Computed values

DFT-PBE predicts that $\mathrm{Ga_{Zn}}$ in Zn$_2$Mg$_2$TeSe$_3$ [Fmm2, #42] (25% Ga) has a lattice constant a of 8.598 Å, a lattice constant b of 8.512 Å, a lattice constant c of 12.02 Å, a mean distance from the doped site to its 4 nearest neighbours of 2.672 Å and a change in volume per atom of 2.536 %.